BaAu2Si2 (I4/mmm, tetragonal) was studied in vdW-DF-cx (remark: without LO-TO splitting), where its top zone-centre optical mode equals 319 1/cm.

K2TiRuO6 (Amm2, orthorhombic) was studied in MACE-MPA-0 (machine-learned potential), where its volume per atom equals 15.3 Å³/atom.

LiKMoO4 (I-4, tetragonal) was studied in SevenNet-0 (machine-learned potential), where its G_Hill equals 6.95 GPa, its E_VRH equals 18.99 GPa, its elastic constant C11 equals 34.99 GPa, its elastic constant C12 equals 17.78 GPa, its elastic constant C13 equals 19.86 GPa and its elastic constant C33 equals 29.11 GPa.

MnAu2Ga (Fm-3m, cubic) (-1.2% uniaxial strain along [110]) was studied in HISS, where its volume per atom equals 16.8 Å³/atom.

Within TASK, NaLiAgBi (F-43m) is found to have a DOS near E_F (about ±0.2 eV) of 0.006 states/eV per atom.

Within DFT (PBEsol), Cu3AsS2Se2 (C2, monoclinic) is found to have a frequency of the lowest Γ-point optical mode (negative values denote imaginary frequencies) of 67.90 1/cm.

LuRuZn2 (I4/mmm, tetragonal) was studied in hybrid DFT (HSE06), where its DOS near E_F (about ±0.2 eV) equals 0.289 states/eV per atom and its average band velocity magnitude at E_F equals 7.713 10⁵ m/s.

YVO4 (I41/amd) was studied in DFT (r2SCAN), where its K_0 equals 141 GPa. In the lab, YVO4 (I41/amd) shows a bulk modulus of 138 GPa.